First-principles data

unsupported 6-cation-layer Hf₀.₅Zr₀.₅O₂ (101) slab cleaved from the tetragonal P42/nmc phase, indexed with a 3.6 × 3.6 × 5.2 Å unit cell, Hf and Zr alternating plane by plane, unpassivated faces, 2 Nd at Hf sites plus 1 vacant O site per 45 Å² cell, dopants in the next-to-outermost cation layer / r2SCAN on r2SCAN+rVV10 geometries (remark: not checked against measurements; the doped film is only metastable) / Nd substitution energy, hexagonal Nd₂O₃ consumed and monoclinic HfO₂ produced: -0.639 eV per Nd / change in the vacuum level difference across the slab relative to the undoped slab (surface closer to the dopants minus surface farther away): -1.29 eV